[LDA] NbCrBa₂SO₅ (space group I4mm, no. 107) (remark: not the ground state; doubtful: it includes the strain energy of another functional's geometry): energy of mixing ΔE_mix (reference states: Ba₂CrNbO₆ and Ba₂CrNbS₆, both in space group Fm3̄m) = 151.9 meV per atom